Simulation summary

Mo(CH3C(O)CC(CH3)O)* → Mo* + CH3C(O)CC(CH3)O* on Mo(110) | r2SCAN+rVV10//rev-vdW-DF2 (remark: this method puts whole depositions too far uphill) | ΔE_rxn (species adsorbed separately) -0.32 eV
the reaction CNH2* → CNH* + H* on Ru(10-15) | RPBE//rev-vdW-DF2 (remark: not checked against measurements) | ΔE_rxn (species adsorbed separately) -0.65 eV